First-principles data

Task: estimate the transition-state theory on HSE06-D3(BJ)//r2SCAN+rVV10 result for the reaction Ge-O-H* + Hf(NMe2)4 → Ge-O-Hf(NMe2)3* + HNMe2 (next cycle's ligand exchange; following O-H* + GeCl4 → O-GeCl3* + HCl and then O-GeCl3* + H2O → O-GeCl2(OH)* + HCl and then O-GeCl2(OH)* + H2O → O-GeCl(OH)2* + HCl and then O-GeCl(OH)2* + H2O → O-Ge(OH)3* + HCl; the grafted Ge is bonded to one O of the surface) on α-cristobalite SiO2(101) with 4.9 single silanols per nm² (1.63 nm² cell) (remark: r2SCAN+rVV10 missed its lab check on barriers; a barrierless path may exist; a lower path may exist).
Answer: log10 of the rate constant in s⁻¹ from the adsorbed state at 100 °C 10.5, log10 of the rate constant in s⁻¹ from the adsorbed state at 200 °C 11.1, log10 of the rate constant in s⁻¹ from the adsorbed state at 300 °C 11.5 and log10 of the rate constant in s⁻¹ from the adsorbed state at 400 °C 11.8

Task: estimate the transition-state theory on r2SCAN+rVV10 result for the reaction Cl* + H* → HCl(g) (recombinative desorption) with one atom from each of two neighbouring top atoms that aren't dimerised (SiH-Cl and GeH-H) on otherwise H-terminated Si(001)-(2×1) (slab model with a 2.36 nm² lateral cell) (remark: this method missed its lab check on barriers; a lower path may exist).
Answer: log10 of the rate constant in s⁻¹ at 400 °C -1.5, log10 of the rate constant in s⁻¹ at 600 °C 1.9, log10 of the rate constant in s⁻¹ at 800 °C 4.0 and log10 of the rate constant in s⁻¹ at 1000 °C 5.4